Compound	Symmetry	Case	Functional	Remark	Result
Ruddlesden-Popper-type Sr₅Ti₄O₁₃	-	(001) film at +1% biaxial strain, space group Cmc21	r²SCAN+rVV10	not checked against measurements; its symmetry isn't settled	theoretical bandgap energy 2.25 eV
densified amorphous SiO₂ network	-	one Ar atom, at one cell's lowest site, centred 2.77 Å from the nearest atom of the undisturbed glass, closest contact Ar to O 2.89 Å	r²SCAN+rVV10	not checked against measurements; the glass is a bond-switching model	binding energy of the dissolved species in the host (free gas as zero, negative if bound) 0.03 eV; ΔZPE of dissolution 0.02 eV
SiC	P6₃mc, #186	substitutional V on the Si site at the C core of the basal 90° Shockley partial dislocation, 4H polytype, Burgers vector 1/3⟨1-100⟩, line along ⟨11-20⟩, glide plane (0001), core structure: glide set, with the double-period reconstruction, one defect per 12.3 Å of line	HSE06 on r²SCAN geometries	the same calculation in r2SCAN missed its lab check in Si	dislocation binding energy of the defect with charge 0, positive if attractive 0.88 eV; dislocation binding energy of the defect with charge +1, positive if attractive 0.56 eV; dislocation binding energy of the defect with charge -1, positive if attractive 0.98 eV
BN	F-43m	Ge on B's site	r²SCAN with HSE06 band edges	a further charge may be stable; this method missed its lab check	most positive stable charge 1 e; lowest stable charge state q 0.00 e
a-GeS₂	-	one He atom, at one cell's bottleneck, in a ring of 9 Ge and 9 S atoms, centred 2.38 Å from the nearest atom of the undisturbed glass, closest contact He to S 2.76 Å	PBE0-D3(BJ) on r²SCAN+rVV10 geometries	not checked against measurements; a learned potential made the glass	activation energy for permeation, from the gas phase to the top of the easiest path through the glass 0.24 eV; diffusion barrier (highest point on the lowest-barrier path through the glass, relative to the lowest-energy site) 0.28 eV
alpha-Al2O3	R-3c	N on O's site, neutral, 1 unpaired electron, 1e20 defects/cm³	PBEsol (partly with r²SCAN force constants) + T-matrix and Boltzmann transport	the same calculation in r2SCAN missed its lab check; leaves out scattering by the defect's spin or reorientation	mean phonon-defect scattering rate at 2 THz (mass perturbation only) 0.00042 ns⁻¹; mean phonon-defect scattering rate at 3 THz (mass perturbation only) 0.0021 ns⁻¹; mean phonon-defect scattering rate at 4 THz (mass perturbation only) 0.0067 ns⁻¹; mean phonon-defect scattering rate at 6 THz (mass perturbation only) 0.037 ns⁻¹; mean phonon-defect scattering rate at 8 THz (mass perturbation only) 0.083 ns⁻¹; mean phonon-defect scattering rate at 12 THz (mass perturbation only) 2.4 ns⁻¹
zincblende SiGe	F-43m, #216	complex of a Si monovacancy and Si-site Ga, an ordered alloy, net spin 1 μB at charge 0 and 0 μB at charge -1	HISS	the same atoms are lower as another defect; the spin is unsure; may be a broken-symmetry spin state; one vibration describes it poorly; from an extrapolated curve; such barriers missed their lab check, and real ones can be far lower	classical electron capture barrier at charge 0 from the configuration coordinate diagram 1.65 eV
clean (110) surface of NiAl	-	Cl atom (bonded to W, and to Al of the surface; one of 4 alike) of intact adsorbed WCl5, coverage 1.08 per nm²	PBEsol ΔSCF on r²SCAN+rVV10 geometries	its lab check passed, but had no case like this	EB(Cl 2p3/2) (EF = 0, calibrated to one experimental line) 198.65 eV
bare Ir(111) slab	-	N atom (in C6H18HfN3; bonded to 2 C and Hf) of the adsorbed product of the step Hf(NMe2)4 → Hf(NMe2)3* + NMe2*, coverage 0.98 per nm²	RPBE ΔSCF on r²SCAN+rVV10 geometries	not checked against measurements; the product may have lower forms; the hole is probably overscreened in this small cell	N 1s core-level shift relative to N bonded to 2 C and Hf in gas-phase Hf(NMe2)4 (adsorbate-free surface's work function added) 0.45 eV
2H-MoTe2 (P63/mmc) with Ta on 12.5% of the Mo sites (1.6×10²¹ cm⁻³)	-	bulk layered crystal, periodic array of neutral dopants, at the undoped r2SCAN+rVV10 lattice, no spin-orbit coupling	r²SCAN on r²SCAN+rVV10 geometries	not checked against measurements	impurity scattering potential for holes (rms matrix element times cell volume) at q = 1.02 Å⁻¹ and 0.28 eV from the valence band edge 49 eV Å³
a-In-Ga-O (cation ratio In:Ga = 1:5)	-	Ga atom (with a share of the trapped electrons; neighbours O at 1.85, 1.86 and 1.87 Å; nearest metal In at 2.48 Å; 4.38 Å from the defect) at interstitial H (charge -1; as a hydroxyl; nearest metals Ga at 2.3 Å, Ga at 2.4 Å, In at 2.6 Å, Ga at 2.8 Å and Ga at 3.0 Å)	HSE06 on r²SCAN geometries	such values missed their lab check; a learned potential made the glass; metals trap two of the electrons, and in HSE06 such forms are almost never as stable as charge +1; the sign means little, as η is near 1	⁷¹Ga quadrupole coupling constant (C_Q) 19.5 MHz; quadrupolar asymmetry parameter ηQ 0.97
amorphous InGaZnO_x (In/Ga/Zn molar ratio 1/2/1)	-	O atom (bonded to 2 In and 1 Ga; 2.89 Å from the defect) at interstitial H (charge +1; as a hydroxyl; nearest metals In at 2.5 Å, Ga at 2.5 Å, In at 2.6 Å, Ga at 3.0 Å and Ga at 3.0 Å)	r²SCAN	such values missed their lab check; a learned potential made the glass; includes a lasting rearrangement of the glass	¹⁷O NMR quadrupolar coupling parameter C_Q 5.17 MHz; quadrupolar asymmetry parameter ηQ 0.52
atomic F adsorbed on a free monolayer of MoS2, with one top S in 16 missing	-	coverage 0.72 per nm²	rev-vdW-DF2//r²SCAN+rVV10	not checked against measurements	adsorbate binding energy Eb (more negative = stronger binding) -4.44 eV; adsorption energy relative to ½ F₂ -3.26 eV
Si	-	complex of a substitutional Zn atom and a substitutional Zn atom, charge -1, spin 1/2, about C2h symmetry, nucleus: Si with 4 Si at 2.34 to 2.36 Å, 3.8 Å from the atom with the most spin, mean of 4 alike	PBEsol on HSE06 geometries	probably depends on the cell's size; the isotropic part lacks core polarization	²⁹Si a_iso -3.46 MHz; ²⁹Si anisotropic HFCC A_aniso (A∥ = A_iso + 2A_aniso) -1.68 MHz
W(110) (clean surface)	-	reaction C2H5S* → C2H5* + S* at a full inhibitor layer of ethanethiol (bound by EtSH → C2H5S* + ½ H2; 6.1 per nm²), 1.48 nm² cell	transition-state theory on rev-vdW-DF2//r²SCAN+rVV10	r2SCAN+rVV10 missed its lab check on layers' densities and losses; other bonds change too	forward activation energy from the Arrhenius equation at 250 °C 0.52 eV; log10[k₊ (s⁻¹)] for the forward reaction at 250 °C 8.0; log10 of the forward turnover frequency in s⁻¹ at 250 °C, neglecting the reverse reaction 8.0
titanium-doped R3m InGaZnO₄ with a dopant concentration of 1.4×10²¹ cm⁻³ (11.1% of the zinc sites)	-	crystal with Ga and Zn in separate layers, periodic array of neutral dopants, at the undoped r2SCAN lattice, no spin-orbit coupling	HSE06 on r²SCAN geometries	not checked against measurements	mean energy of the second-lowest majority-spin Ti d level in the conduction band (above the valence band edge) 6.23 eV; bottom of the second-lowest majority-spin Ti d level in the conduction band (above the valence band edge) 6.17 eV; top of the second-lowest majority-spin Ti d level in the conduction band (above the valence band edge) 6.35 eV; filling of the second-lowest majority-spin Ti d level in the conduction band 0.0 %; share on Ti of the second-lowest majority-spin Ti d level in the conduction band 70 %